Computed values

With PBEsol, we obtain for the Σ3 (112)[1-10] symmetric tilt CSL boundary in CsCl-type RuAl with Ru substituted by Mn (one solute atom per 0.87 nm²) (remark: not checked against measurements) an effect of solute on work of separation, per solute atom, Rice-Wang (positive = cohesion-enhancing, negative = embrittling), ground-state solute site on either fracture surface of -0.78 eV. Calculations on Si on In's site in zinc-blende InP (F-43m) (charge +1) with r2SCAN yield a direction-independent on-site spring constant k of silicon of 12.1 eV/Å². With PBEsol on r2SCAN+rVV10 geometries, we obtain for a substrate-free Hf0.5Zr0.5O2 film with a thickness of 8 cation layers, cut parallel to the (001) plane of the polar Pca21 crystal (polar axis c, Hf and Zr in alternate planes, in-plane lattice relaxed, with areas as cut, bare, faces named by its polarization as cut) (remark: not checked against measurements) a bulk energy of the parent phase with respect to monoclinic P21/c bulk of 55.8 meV per cation. Calculations on charge-compensated Gd/Ga co-doped polar orthorhombic Hf0.5Zr0.5O2 (Pca2_1) with Gd on 3.12% and Ga on 3.12% of cation sites and vacancies on 1.56% of O sites (stress-free, one quasi-random Hf15Zr15GdGaO63 cell, uniform polarization reversal with oxygen crossing the cation planes, through Pbcm) with HSE06 on r2SCAN+rVV10 geometries (remark: 4f levels left out) yield a computed energy band gap (at the transition state) of 4.96 eV.